Calculated properties

compound & space group & case & theory & remark & result \\
\hline
an O vacancy with added H near the interface of monoclinic HfO2(001) on amorphous SiO2 & - & 5.9 Å into the monoclinic HfO2 from interface 1 & HSE & one site in one model; a metastable level; includes a wider rearrangement of the stack; its depth differs with its charge; this method missed its lab check & (0/-1) charge transition level above the VBM of monoclinic HfO$_{2}$ 5.08 eV \\
gaseous CrO2Cl & - & name: chlorodioxochromium & G0W0@ωB97X-D3(BJ)//ωB97X-D3(BJ) & not checked against measurements & E$_{B}$ of occupied level 1 (numbered from the HOMO, degenerate levels grouped) 11.3 eV; E$_{B}$ of occupied level 2 (numbered from the HOMO, degenerate levels grouped) 12.1 eV; E$_{B}$ of occupied level 3 (numbered from the HOMO, degenerate levels grouped) 12.2 eV; E$_{B}$ of occupied level 4 (numbered from the HOMO, degenerate levels grouped) 12.7 eV; E$_{B}$ of occupied level 5 (numbered from the HOMO, degenerate levels grouped) 12.8 eV; E$_{B}$ of occupied level 6 (numbered from the HOMO, degenerate levels grouped) 12.9 eV \\
A-type lanthanum(III) oxide & - & complex formed by F incorporated on the O sublattice and Sr incorporated on the La sublattice, charge 0, on the O site with 6 La at 2.73 Å, atom: O with 3 La at 2.33 to 2.42 Å and 1 Sr at 2.40 Å, 2.4 Å from the defect & PBEsol ΔSCF on r2SCAN geometries & such values missed their lab check & O 1s BE shift referenced to the same crystallographic site in the pristine host -0.12 eV; ΔE$_{B}$(O 1s) relative to the perfect-crystal O site average 0.00 eV \\
a free-standing (201) film of 8 cation layers cut from antipolar orthorhombic (Pbca) Hf0.5Zr0.5O2 & - & indexed on a 10.0 × 5.2 × 5.1 Å cell, Hf and Zr in alternate planes, with 3 H2O taken up on each face per 75 Å² cell & LDA on r2SCAN+rVV10 geometries & not checked against measurements & relative energy (references: bulk monoclinic P21/c and free H$_{2}$O, 0 K) 159.8 meV per cation; E$_{rel}$ of the parent crystal (reference: bulk monoclinic P21/c) 26.8 meV per cation \\
CH3 adsorbed on Ru(0001) precovered with 1.3 (Cp) per nm² & - & 1.59 nm² cell & RPBE//rev-vdW-DF2 & the same calculation in rev-vdW-DF2 missed its lab check on clean surfaces & E$_{ads}$ (negative if bound) -1.66 eV \\
tetragonal TiTaN$_{2}$ & I4$_{1}$/amd, no. 141 & Nb incorporated on the Ta sublattice, alloy with ordered site occupancies & optB86b-vdW on r2SCAN geometries & not checked against measurements & dissolution energy of Nb with elemental bulk Nb and Ta as reference states 0.02 eV \\
free-standing (001) slab of antipolar orthorhombic (Pbca) ZrO$_{2}$ with 6 cation layers & - & indexed on a 10.1 × 5.3 × 5.1 Å cell, bare, doped with 2 N for O and 1 O vacancy per 53 Å² cell, dopants in the second cation layer & r2SCAN+rVV10 & not checked against measurements; includes a lasting rearrangement of the host; includes a move of the O vacancy to the surface & mean doping-induced bond-vector change in cation layer 1 from the dopant-side face 0.79 Å; mean doping-induced bond-vector change in cation layer 2 from the dopant-side face 0.85 Å; mean doping-induced bond-vector change in cation layer 3 from the dopant-side face 0.38 Å; mean doping-induced bond-vector change in cation layer 4 from the dopant-side face 0.06 Å; mean doping-induced bond-vector change in cation layer 5 from the dopant-side face 0.03 Å; mean doping-induced bond-vector change in cation layer 6 from the dopant-side face 0.02 Å \\
reaction MoOCl4(g) + 4 SiH2I2(g) → MoSi2(s) + SiCl4(g) + SiI2(g) + H2O(g) + 6 HI(g) & - & - & ωB97M(2) with measured sublimation enthalpies and rev-vdW-DF2's formation energy of the solid & the same calculation in ωB97M-V missed its lab check & enthalpy of reaction at 298 K 0.04 eV \\
reaction HI* → H* + I* on Al/Cu-terminated θ-CuAl2(101) & - & - & harmonic transition-state theory on optB88-vdW//rev-vdW-DF2 & the same calculation in rev-vdW-DF2 missed its lab check on barriers; the saddle is mainly another motion than the bond's breaking & log10 k$_{fwd}$ (s⁻¹) at 200 °C 12.3; log10 k$_{fwd}$ (s⁻¹) at 300 °C 12.4; log10 k$_{fwd}$ (s⁻¹) at 400 °C 12.5; common logarithm of the rate constant of the back reaction in s⁻¹ per site, at 300 °C and unit coverages -1.2; log10 of the reactive uptake coefficient per gas-surface collision at T = 300 °C -0.1 \\
alpha-cristobalite SiO$_{2}$ (101) surface carrying 4.9 × 10¹⁴ single silanols/cm² & - & band of the bend of OH bonded to Si (mixed with the Si-O stretch of OH bonded to Si; motion of the slab's own bonds; one mode per cell) at the reacting site before the step O-SiMe3* + ZrCp(NMe2)3 → O-Zr(C5H5)(NMe2)2* + SiMe3(NMe2) (earlier: SiMe3(NMe2) binds at O-H and loses NMe2 as HNMe2), cell covering 1.6 square nanometres & GGA-PBEsol & such values missed their lab check in r2SCAN+rVV10 & ω$_{harm}$ 988 cm-1 \\
hexagonal titanium silicocarbide & P6$_{3}$/mmc, no. 194 & bound O–vacancy pair, with the vacancy on the C site,, nearest neighbors of O: 6 Ti & r2SCAN+rVV10 on rescaled r2SCAN geometries & not checked against measurements; the lowest interstitial has a host atom off its site, which may take a high barrier to reach & interstitial O–vacancy binding energy without zero-point correction (positive = attractive) 3.53 eV; E$_{b}$(O–vacancy) for interstitial O (positive = bound, incl. r²SCAN ZPE) 3.52 eV \\
monoclinic gallia & - & Nb incorporated on the Ga sublattice, octahedral Ga site, charge state +1, 1 unpaired electron & r²SCAN & - & d(Nb–O) to the closest O atom 1.97 Å; Nb–O stretching force constant for the nearest O atom 10.3 eV/Å²; niobium–oxygen separation for the 2nd to 3rd closest neighbouring oxygen atoms 2.01 Å; Nb–O stretching force constant for the 2nd to 3rd nearest O atoms 10.5 eV/Å²; d(Nb–O) for the 4th nearest O atom 2.05 Å; Nb–O stretching force constant for the 4th nearest O atom 5.9 eV/Å² \\
excess sulfur atom in a-TaN & - & in one cell, at the highest saddle of the easiest endless path, with nearby atoms N 1.61, Ta 2.33, Ta 2.34, Ta 2.80 Å away & r²SCAN & a learned potential made the glass & QTAIM charge on S -0.09 e; approx. partial volume V_S 19.9 Å³; Δr$_{max}$ over all host atoms (found for Ta) 1.43 Å \\
bare Cu(111) slab & - & N atom (bonded to 2 C and Zr; N-C 1.45 Å, N-Zr 2.06 Å) of intact adsorbed Zr(NEtMe)4, 0.67 nm⁻² coverage & r2SCAN on r2SCAN+rVV10 geometries & - & Bader charge on N in the ground state -1.28 e; N Bader charge (core-hole state, incl. hole charge) -1.21 e; increase in the adsorbate's Bader electron population with the core hole (an overestimate of the charge transfer) 0.48 \\
cubic trinickel silicide & Pm$\bar{3}$m, no. 221 & vacancy-assisted vanadium migration, substitutional on the Ni site, paired with V_Ni & optB86b-vdW on r2SCAN geometries & the same calculation in r2SCAN missed its lab check; an upper bound & activation energy for diffusion with a frozen-in vacancy concentration 0.85 eV \\
Ag_2 cluster on clean Si-Co-Si-trilayer-terminated CoSi$_{2}$(111) & - & best structure from the search, no reaction with the substrate & RPBE & the same calculation in r2SCAN+rVV10 missed its lab check & energy gain per atom on clustering of isolated adatoms (positive if clustering is favorable) -0.25 eV; detachment energy of one atom to an isolated adatom -0.50 eV; energy per atom above the bulk-metal reference -0.11 eV; E$_{b}$/n relative to isolated gas-phase atoms (positive = bound) 2.13 eV \\
WC & P-6m2 & interstitial S, another low site, S takes a site of C and pushes that atom out, S next to 6 W and 9 C, host C displaced off the lattice sites, 0.05 Å from the nearest ideal C site & RPBE on rescaled r2SCAN geometries & not checked against measurements & E − E$_{ref}$ (no ZPE, ref. = most stable site in r2SCAN, with S adjacent to 6 W + 9 C and host C moved off-lattice) 0.15 eV \\
substitutional palladium on an tantalum site in a-Ta$_{75}$Si$_{25}$ & - & site average & r²SCAN & not checked against measurements; a learned potential made the glass; sites were chosen for an easy hop of the host's atom & vacancy binding energy, E$_{b}$, with a neighbouring Ta vacancy (positive if attractive) 0.19 eV; activation barrier for a jump into an adjacent vacant Ta site 0.71 eV; ΔQ relative to Ta self-diffusion (ΔE$_{m}$ − E$_{b}$, vacancy mechanism, E$_{b}$ > 0 for attraction) 0.04 eV \\
Mo atom inserted into amorphous CaMgSi$_{2}$O$_{6}$ & - & defect charge +2, E$_{F}$ at mid-gap, mean over cells (lowest-energy site in each) & DD-PBE0 on r2SCAN geometries & not checked against measurements; a learned potential made the glass; this method may prefer other sites & solution energy with a gas-phase Mo atom as reference -4.19 eV \\
baddeleyite-type hafnium dioxide & - & complex formed by Mg incorporated on the Hf sublattice and Si incorporated on the Hf sublattice, charge -1, spin 1/2, about C1 symmetry, nucleus: Si with 5 O at 1.67 to 1.84 Å, part of the defect, 1.72 Å from the atom with the most spin & PBEsol on HSE06 geometries & this charge is never the stable one; the isotropic part lacks core polarization & A$_{iso}$(²⁹Si) 18.7 MHz; anisotropic ²⁹Si hyperfine constant b (A∥ = a + 2b) -0.53 MHz \\
amorphous indium gallium zinc oxide with an atomic ratio of In:Ga:Zn = 1:3:6 & - & O atom (bonded to 2 Ga and 1 Zn; 2.88 Å from the defect) at an O vacancy holding one H (charge +1; as H on metal; the missing O was bonded to 1 Ga and 3 Zn; nearest metals Zn at 1.6 Å, Ga at 2.3 Å, Zn at 2.5 Å, Ga at 3.0 Å and Zn at 3.2 Å) & LAK on r2SCAN geometries & such values missed their lab check; a learned potential made the glass & ¹⁷O NMR quadrupolar coupling parameter C_Q 3.12 MHz \\
amorphous indium gallium zinc oxide with an atomic ratio of In:Ga:Zn = 1:1:4 & - & O atom (bonded to 1 In, 1 Ga and 2 Zn; 3.24 Å from the defect) at an O vacancy (charge +2; the missing O was bonded to 1 In and 3 Zn; nearest metals Zn at 1.8 Å, Zn at 2.0 Å, Zn at 2.2 Å, In at 2.4 Å and Ga at 3.5 Å) & LAK on r2SCAN geometries & such values missed their lab check; a learned potential made the glass & ¹⁷O NMR quadrupolar coupling parameter C_Q 2.33 MHz \\
hydroxylated (0001) slab of wurtzite ZnO (bridging OH: 5.6 nm⁻²) & - & C atom (in C5H7O2; bonded to O and 2 C; one of 2 alike) of reacted acetylacetone (enol) (split into C5H7O2 (on Zn) and H (on O)), 0.92 nm⁻² coverage & PBEsol ΔSCF on r2SCAN+rVV10 geometries & not checked against measurements; the slab has an unscreened polarization field; other products may be lower; less sure, as electrons probably drifted into a level that the hole pulls down & core-level C 1s binding-energy shift relative to C bonded to O and 2 C in gaseous Hacac, C-O 1.25 Å, C-C 1.43 to 1.50 Å -2.52 eV \\
reaction SiH$_{4}$* → SiH$_{3}$* + H* on Co/Si-terminated CoSi(100) precovered with 1.9 (EtCp) per nm² & - & 1.56 nm² of surface per periodic cell & harmonic transition-state theory on RPBE//rev-vdW-DF2 & it may split as it lands; the saddle has no imaginary mode on a rigid slab; the saddle is mainly another motion than the bond's breaking & log10 k$_{fwd}$ (s⁻¹) at 200 °C 11.3; log10 k$_{fwd}$ (s⁻¹) at 300 °C 11.4; log10 k$_{fwd}$ (s⁻¹) at 400 °C 11.5 \\